Calculated properties

Within PBEsol ΔSCF on r2SCAN geometries, the Mg–Cl complex (Mg_Zr–Cl_O) in m-ZrO₂ (charge -1, on the O site with 3 Zr at 2.05 to 2.16 Å, atom: Zr with 6 O at 2.05 to 2.26 Å and 1 Cl at 2.54 Å, 2.5 Å from the defect) (remark: such values missed their lab check, which had only other elements) is found to have a binding-energy shift of the Zr 3d photoemission peak from its position in the defect-free material of -0.18 eV. N on O's site next to a vacancy of O in ZrSiO4 in I41/amd (charge +3, atom: Zr with 6 O at 2.04 to 2.32 Å and 1 N at 2.38 Å, 2.4 Å from the defect) was studied in HSE06 ΔSCF on r2SCAN geometries (remark: such values missed their lab check, which had only other elements), where its binding-energy shift of the Zr 3d photoemission peak from its position in the defect-free material equals 0.98 eV. The N–Zr complex (Nᵢ–Zr_Hf) in m-HfO₂ (charge +3, atom: Zr with 6 O at 1.99 to 2.31 Å and 1 N at 2.36 Å, part of the defect) was studied in HSE06 ΔSCF on r2SCAN geometries (remark: such values missed their lab check, which had only other elements), where its Zr 3d XPS chemical shift vs. Zr on the Hf site (q = 0) equals 0.24 eV. A Zr atom (bonded to 6 O at 1.99 to 2.61 Å and 1 Cl at 3.13 Å; bonded to the added Cl; 1.5 Å into the orthorhombic Hf0.5Zr0.5O2 from the interface) at an O vacancy with added Cl (charge +3; 0.5 Å into the amorphous SiO2 from the interface) in a stack of orthorhombic Hf₀.₅Zr₀.₅O₂(100)/amorphous SiO₂ stack was studied in PBEsol ΔSCF on HSE06 geometries (remark: atoms' shifts narrowly missed their lab check; one small model of the interface; the alloy is an ordered stand-in; a final state kept from drawing electrons into an empty level), where its chemical shift of the Zr 3d line relative to its mean in defect-free orthorhombic Hf₀.₅Zr₀.₅O₂ equals 0.91 eV, its initial-state part of the Zr 3d CLS referenced to the defect-free o-Hf₀.₅Zr₀.₅O₂ mean line equals 0.87 eV and its Zr 3d ΔBE, final-state part (ref. mean line inside defect-free o-Hf₀.₅Zr₀.₅O₂) equals 0.04 eV. Within r2SCAN ΔSCF on HSE06 geometries, a Zr atom (bonded to 6 O at 2.04 to 2.31 Å; 2.5 Å from the defect's centre; 4.1 Å into the amorphous ZrO2 from the interface) at an O vacancy (charge +2; 5.6 Å into the amorphous ZrO2 from the interface) in a stack of ZrO₂ on Al₂O₃ (both amorphous) (remark: atoms' shifts narrowly missed their lab check; one small model of the interface; includes a wider rearrangement of the stack) is found to have a Zr 3d binding energy shift relative to the average inside the defect-free amorphous ZrO₂ of 0.50 eV. Within PBEsol ΔSCF on r2SCAN geometries, Ta on Hf's site next to interstitial O in HfZrO4 in Pc (polar orthorhombic phase, Hf and Zr in alternate (001) planes, charge +1, on the O site with 2 Zr at 2.04 to 2.16 Å and 1 Hf at 2.13 Å, atom: Zr with 8 O at 2.09 to 2.34 Å, 2.1 Å from the defect) (remark: such values missed their lab check, which had only other elements) is found to have a binding-energy shift of the Zr 3d photoemission peak from its position in the defect-free material of 0.10 eV. Within PBEsol ΔSCF on r2SCAN geometries, the Zr–In complex (Zr_Ga–In_Ga) in β-Ga₂O₃ in C2/m (charge +1, on the Ga site with 6 O at 1.94 to 2.07 Å, atom: Zr with 6 O at 2.02 to 2.19 Å, part of the defect) (remark: such values missed their lab check, which had only other elements) is found to have a Zr 3d XPS chemical shift vs. Zr on the Ga site (q = +1) of 0.00 eV.